First-principles data

Task: estimate the DFT-r2SCAN result for Ti$_2$CoP [Amm2].
Answer: mean atomic volume 14 Å³ per atom

Q: What does DFT-HSE06 give for ScGeO [P4/nmm]?
A: The heat of formation is -1.9 eV/atom.

Task: estimate the PET-OMat-S+D3(BJ) (machine-learned potential) result for RbIrSe2 [R-3m].
Answer: lowest optical phonon frequency at Γ (imaginary shown as negative) 72.78 1/cm

Q: What does DFT-r2SCAN give for Ga$_4$BP$_5$ [I$\bar{4}$]?
A: The electron effective mass is 0.32 m0.

Task: estimate the DFT-PBEsol result for MgPt$_4$ZnSb [P4/mmm] (remark: without LO-TO splitting).
Answer: highest phonon wavenumber at q = 0 (without LO–TO splitting) 317 1/cm

Q: What does DFT-PBEsol give for Ta$_2$CrCu [Fm$\bar{3}$m]?
A: The heat of formation is 0.1 eV/atom.

Q: What does SevenNet-0 (machine-learned potential) give for HgTe [P42/mnm] (+0.5% biaxial strain in the (001) plane)?
A: The strain energy is 0.188 meV/atom and the mean in-plane stress (negative in compression) is 0.156 GPa.

Q: What does r²SCAN+D3(BJ)-ATM give for Li2PtO3 [C2/m]?
A: The heat of formation is -1.5 eV/atom.